Calculated properties

Compound & Case & Theory & Remark & Reaction threshold energy from thermochemistry at 0 K [eV] \\
\hline
the gas-phase dissociative ionization e⁻ + WF6(thf) → WF5(thf)⁺ + F + 2 e⁻ & thf: tetrahydrofuran & B2GP-PLYP-D3(BJ)//ωB97X-D3(BJ) & not checked against measurements & 11.29 \\
gas-phase dissociative ionization e⁻ + LaH(OEt)2 → La(OEt)2 + H⁺ + 2 e⁻ & - & ωB97M-V//ωB97X-D3(BJ) & not checked against measurements & 16.34 \\
gas-phase dissociative electron attachment e⁻ + Al(CH2Ph)Cl2 → Al(CH2Ph)Cl⁻ + Cl & - & CCSD(T)//ωB97X-D3(BJ) & not checked against measurements & 3.18 \\
the gas-phase dissociative electron attachment e⁻ + Co(C2Me2)(CO)2(NO) → Co(C2Me2)(CO)2 + NO⁻ & C2Me2: 2-butyne & r2SCAN-D4//ωB97X-D3(BJ) & not checked against measurements & 1.39 \\
gas-phase ion-pair formation e⁻ + Ru(acac)2(cod) → Ru(acac)(cod)⁺ + acac⁻ + e⁻ & acac: acetylacetonato, cod: 1,5-cyclooctadiene & r2SCAN-D4//ωB97X-D3(BJ) & not checked against measurements & 6.56 \\
gas-phase ion-pair formation e⁻ + Rh(NMe2)2 → Rh(NMe2)⁻ + NMe2⁺ (rearranged) + e⁻ & - & PBE0-D3(BJ)//ωB97X-D3(BJ) & not checked against measurements & 7.84 \\
gas-phase ion-pair formation e⁻ + Nb(vinyl)Cl4 → NbCl4⁻ + C2H3⁺ + e⁻ & - & CCSD(T)//ωB97X-D3(BJ) & not checked against measurements; a large triples correction & 8.12 \\
gas-phase DEA pathway from Mo(SiH3)F5 to the fragment anion SiH3⁻ and its neutral counterpart MoF5 & - & CCSD(T)//ωB97X-D3(BJ) & not checked against measurements; some of this molecule's thresholds have a large triples correction & -0.37 \\
gas-phase dissociative electron attachment e⁻ + ScCp2H → ScCpH⁻ + Cp & - & ωB97M-V//ωB97X-D3(BJ) & not checked against measurements; a ground state's spin is unsure; spin-contaminated & 4.11 \\
neutral loss of SiH3 on electron ionization of gaseous Mn(SiH3)(CO)4 (products: Mn(CO)4⁺ + SiH3 + 2 e⁻) & - & ωB97M-V//ωB97X-D3(BJ) & not checked against measurements; far from the other functionals; a ground state's spin is unsure & 9.13 \\
gas-phase dissociative ionization e⁻ + SbH2(NHtBu) → SbH(NHtBu)⁺ + H + 2 e⁻ & - & B2GP-PLYP-D3(BJ)//ωB97X-D3(BJ) & not checked against measurements & 9.16 \\
gas-phase dissociative electron attachment e⁻ + AsH(NEtMe)2 → As(NEtMe)2 + H⁻ & - & ωB97M-V//ωB97X-D3(BJ) & not checked against measurements & 2.10 \\